DFT results

transition-state theory on optB88-vdW//r²SCAN+rVV10 gives the reaction O-H* + MoCl5 → O-MoCl4* + HCl at a full inhibitor layer of (dimethylamino)dimethyl(octyl)silane (bound by SiMe2(nOct)(NMe2) + H* → SiC10H23* + C2H7N; 2.8 per nm²) on OH-terminated amorphous SiO2 (4.1 OH nm⁻²) (1.45 nm² periodic slab, gas held at 10 Pa) (remark: not checked against measurements; a higher saddle may lie on the way; an unconfirmed saddle; one patch of a glass that a learned potential made; the slab has a lower form; with estimated vibrations) a log10 of the surface reaction rate constant relative to the adsorbed state, k in s⁻¹, T = 400 °C of -14.2.